According to r²SCAN, MgZnO2:Al (space group Pmc2₁) with Al substituting 6.25% of Zn, [Al_Zn] = 1.3×10²¹ cm⁻³ (ordered alloy, periodic array of neutral dopants, at the undoped r2SCAN lattice, no spin-orbit coupling) (remark: the same calculation in HSE06 missed its lab check) has a calculated change in the band gap (undoped host with as many electrons in jellium) of -0.030 eV, a rise of the absorption edge (undoped host with as many electrons in jellium) of 1.085 eV, an optical effective mass (undoped host with as many electrons in jellium) of 0.505 m_e and a unscreened plasma energy (undoped host with as many electrons in jellium) of 1.90 eV.
According to r²SCAN+rVV10 on rescaled rev-vdW-DF2 geometries, Ta in place of one Si atom in the top plane of the Co/Si-terminated CoSi2(110) surface (remark: the same calculation in rev-vdW-DF2 missed its lab check on pure metals) has a substitution energy (Ta taken from solid Ta, Si returned to solid Si) of 1.08 eV and a segregation energy (from the like site 3.8 Å deep, negative if this site is favored) of 0.46 eV.
At the DFT-LDA level, polar orthorhombic (Pca21) HfO2 with Al on 12.5% of the cation sites and compensating vacancies on 3.12% of the O sites (clamped to the polar phase's (111) plane at -2% biaxial strain, in its own lowest orientation, one quasi-random Hf28Al4O62 cell) (remark: not checked against measurements; a more distorted form of the stress-free polar phase is lower) shows an energy relative to the polar Pca21 film of 0.0 meV per formula unit.
At the transition-state theory on HSE06-D3(BJ)//r²SCAN+rVV10 level, the etch step *YF3 + HF(g) → *YF3-F + H (on 1 O), where F is shared with Y (HF splitting its H-F bond) on fluorinated bixbyite Y2O3(111), with 9.3 F per nm² (1.94 nm² cell) (remark: not checked against measurements; the surface has many forms, and lower ones may exist) shows a log10 of the rate of crossing the barrier in s⁻¹ (from the gas at 1 Torr, per free site, 250 °C) of 0.1, a log10 of the rate of crossing the barrier in s⁻¹ (from the gas at 1 Torr, per free site, 600 °C) of 1.2, a log10 of the rate constant of crossing the barrier in s⁻¹ (from the adsorbed state, 25 °C) of -5.0, a log10 of the rate constant of crossing the barrier in s⁻¹ (from the adsorbed state, 250 °C) of 2.7 and a log10 of the rate constant of crossing the barrier in s⁻¹ (from the adsorbed state, 600 °C) of 6.8.
At the HSE level, a platinum–bismuth defect pair (Pt(Si)–Bi(Si)) in diamond cubic silicon in Fd-3m (charge 0, spin 1/2, about Cs symmetry, nucleus: Si with 4 Si at 2.35 to 2.36 Å, 3.47 Å from the atom with the most spin) (remark: the ground state is unsure) shows a net spin on the atom (in its Voronoi cell) of 0.037 electrons, a net s spin on the atom (in its PAW sphere) of 0.002 electrons, a net p spin on the atom (in its PAW sphere) of 0.007 electrons and a net d spin on the atom (in its PAW sphere) of 0.004 electrons.
At the r²SCAN on r²SCAN+rVV10 geometries level, a C atom (bonded to 3 H and N; one of 8 alike) of intact adsorbed Zr(NMe2)4 on F-terminated m-HfO2(-111) (18.3 F nm⁻²) (coverage 0.76 per nm²) (remark: the surface is metastable, as it has a lower form; a bond of the surface opens) shows a Bader charge of C (ground state) of 0.37 e, a Bader charge of C (with the core hole, counting its charge) of -0.76 e, an adsorbate's gain of Bader electrons with the core hole (which overstates the charge transfer) of 0.15 and a range of the initial-state C 1s shifts over the like atoms (highest less lowest) of 0.60 eV.
According to rev-vdW-DF2, the reaction Ni(EtCp)2* → Ni(cyclo[C(CHCH3)CHCHCHCH])(EtCp)* + H* on Ni/Si-terminated NiSi(111) precovered with 5.2 Cl per nm² (1.54 nm² cell) (remark: this method missed its lab check on clean surfaces' barriers; the layer rearranges into a higher form than its reference, and a lower one may exist; the search may have missed a lower arrangement of the layer; any barrier to entering the layer is left out) has an energy of the transition state relative to the gas-phase reactant of -0.58 eV.
At the HSE06 on r²SCAN geometries level, an In atom (bonded to 6 O at 2.09 to 2.27 Å) in In-Zn-O in the amorphous phase (In:Zn at. ratio 1:3) (defect-free, quenched sample 5) (remark: such values missed their lab check, which had only other elements; a learned potential made the glass; the sign means little, as η is near 1) shows a quadrupole coupling C_Q of ¹¹⁵In of 171 MHz.
According to r²SCAN on HSE06 geometries, a silicon–silicon defect pair (Si(Zr)–Si(Zr)) in monoclinic zirconium oxide in P2_1/c (charge +1, spin 1/2, about C1 symmetry, nucleus: O with 4 Zr at 2.15 to 2.37 Å, 2.5 Å from the atom with the most spin) (remark: in a test radical the isotropic part was over 25% off the all-electron value) has an isotropic ¹⁷O hyperfine coupling a of -16.7 MHz and an axial ¹⁷O hyperfine coupling b (A∥ = a + 2b) of -8.20 MHz.
According to rev-vdW-DF2, AlCp adsorbed on Al/Cu-terminated θ-CuAl2(101) has a shortest bond from adsorbate Al to surface Cu of 2.53 Å, a shortest bond from adsorbate Al to surface Al of 2.86 Å, a longest Al-C bond length within the adsorbate of 2.34 Å and a longest C-C bond length within the adsorbate of 1.43 Å.
At the ωB97X-D3(BJ) level, the reactant complex of the gas-phase abstraction Rh(C2H4)2(acac) + O → Rh(CH3C(O)CHC(CH2)O)(C2H4)2 + OH (triplet; acac: acetylacetonate) shows a C-H distance (bond that the reaction breaks) of 1.10 Å, a C-H Mayer bond order (bond that the reaction breaks) of 0.95, a O-H distance (bond that the reaction forms) of 4.31 Å and a O-H Mayer bond order (bond that the reaction forms) of 0.00.
According to RPBE on r²SCAN geometries, W(i) migration in hexagonal molybdenum monocarbide (MoC) in P-6m2 (remark: not checked against measurements) has a migration barrier (in all three dimensions) of 3.55 eV, a solution energy at the highest saddle (against bulk W) of 12.23 eV, an energy of the true interstitial above the lowest form, where it takes a host atom's site of 0.67 eV and a migration barrier as a true interstitial, never resting on a host atom's site of 2.93 eV.
At the HISS level, a vacancy–hafnium defect pair (V(O)–Hf(Ga)) in beta-gallia (on the Ga site with 6 O neighbours at a mean 2.00 Å and the O site with 3 Ga neighbours at a mean 1.87 Å, net spin 1 μB at charge +2 and 0 μB at charge +1, in a metastable form at charge +2) (remark: one charge is never the lowest (negative U); the pair isn't bound at some charges; the host also self-traps holes; such values missed their lab check) shows an emission width at 0 K (hole capture at charge +1) of 0.53 eV.
According to rev-vdW-DF2, an ordered monolayer of the alkyne C12H5F17 (R-C≡CH → RCC* + ½ H2, R = 1H,1H,2H,2H-perfluorodecyl) on adsorbate-free Ir(111) surface (2.24 molecules per nm², 1 per cell) (remark: not checked against measurements; a thicker slab probably binds a little more strongly) has a reaction energy per molecule (from the uncoated surface and the gas, negative if favourable) of -2.37 eV and a reaction energy per area (from the uncoated surface and the gas, negative if favourable) of -5.3 eV/nm².
According to ωB97M-V//r²SCAN+rVV10, the reaction N-H* + Fe(iPr-amd)2 → N-Fe(iPr-amd)* + HiPr-amd (first ligand exchange; iPr-amd = N,N'-diisopropylacetamidinato) on β-Si3N4(0001) surface with 6.0 NH2/nm² and 6.0 NH/nm² (1.50 nm² cell) (remark: not checked against measurements) has an adsorption energy before reaction (negative if bound) of -1.06 eV, a reaction energy (from the separated reactants to the separated products) of 0.20 eV, a reaction energy (from the separated reactants to the separated products, at the best site found) of -0.19 eV, a reaction energy (from the separated reactants to the adsorbed products, before desorption) of -0.81 eV and a desorption energy of the gaseous product of 1.00 eV.
At the r²SCAN level, yttrium diffusion by exchange with a vacancy in tetragonal molybdenum disilicide (MoSi2) in I4/mmm (on Mo's site, paired with a vacancy of Mo) (remark: not checked against measurements; may not be converged with the cell's size) shows a solute-vacancy binding energy (positive if they attract) of 0.46 eV.
According to binary-encounter-Bethe (BEB) theory on G0W0 levels//ωB97X-D3(BJ), gaseous PdH(acac) (name: (acetylacetonato)hydridopalladium) (remark: not checked against measurements) has a total electron-impact ionization cross section at 10 eV of 0.309 Å², a total electron-impact ionization cross section at 12 eV of 1.39 Å², a total electron-impact ionization cross section at 15 eV of 3.65 Å², a total electron-impact ionization cross section at 20 eV of 8.47 Å², a total electron-impact ionization cross section at 30 eV of 15.4 Å² and a total electron-impact ionization cross section at 50 eV of 21.3 Å².
At the r²SCAN+rVV10 on rev-vdW-DF2 geometries level, an ordered monolayer of the carboxylic acid C7HF5O2 (R-COOH → RCOO* + ½ H2, R = pentafluorophenyl) on adsorbate-free W(110) surface (2.83 molecules per nm², 1 per cell) (remark: this kind of calculation missed its lab check; such changes were mostly too negative; a carboxylate has bent over, and binds through its carbon too) shows a change in work function on coating of -0.01 eV.
At the DD-r²SCAN level, a gallium–chlorine defect pair (Ga(Al)–Cl(O)) in sapphire (aluminium oxide) (in its lowest form at each charge) (remark: not checked against measurements) shows a lowest principal value of the elastic dipole (positive if it expands the crystal) (charge -1, Fermi level at the valence band top) of 26.8 eV, a middle principal value of the elastic dipole (positive if it expands the crystal) (charge -1, Fermi level at the valence band top) of 46.7 eV and a highest principal value of the elastic dipole (positive if it expands the crystal) (charge -1, Fermi level at the valence band top) of 54.4 eV.
At the rev-vdW-DF2 level, the reaction chain-C6* → CCCCC* + C* on Al/Co-terminated CoAl(110) (chain-C6: a chain of bare carbon atoms) (remark: not checked against measurements) shows a reaction energy (each species adsorbed separately) of -0.12 eV.
At the r²SCAN level, a periodically ordered alloy containing 1 Sc_Ti per 8 Ti lattice sites in titanium mononitride (TiN) in Fm-3m (neutral Ti7ScN8 cell of symmetry Fm-3m) (remark: good to about 1 Å³) shows a volume change per Sc atom (from the pure host) of 3.1 Å³.
At the ωB97X-D3(BJ) level, an intermediate of the gas-phase ligand exchange Ni(CH2CHCH2)Cp + Al(N(CH3)2)3 → Ni(N(CH3)2)Cp + Al(CH2CHCH2)(N(CH3)2)2 (singlet, with both the old and the new bonds) shows an entropy at 298 K and 1 bar relative to the separated reactants of -205.4 J/(mol K), a total Hirshfeld charge on the first reactant's atoms of 0.11 e and a magnitude of the net spin population on the first reactant's atoms of 0.00.
According to r²SCAN+rVV10, the band of the Si-Cl stretch of Cl bonded to Si (mixed with the Mo-Si stretch of Si bonded to three Cl and Mo; one mode per cell) at the reacting site after the step SiCl4 → SiCl3* + Cl* on bare molybdenum (110) substrate (1.1 nm² cell) (remark: not checked against measurements; the product may have lower forms) has an infrared intensity (per cell, field normal to the surface) of 82 km/mol.
According to RPBE//rev-vdW-DF2, TaBr5 adsorbed on Al-terminated Al3Ta(110) precovered with 7.2 CH3 per nm² (1.4 nm² cell) (remark: the same calculation in rev-vdW-DF2 missed its lab check on clean surfaces; an adsorbed state may be short-lived; the layer has a lower arrangement that the search missed; it binds differently on the clean surface) has a change in adsorption energy from the clean surface (positive if weaker) of 1.43 eV.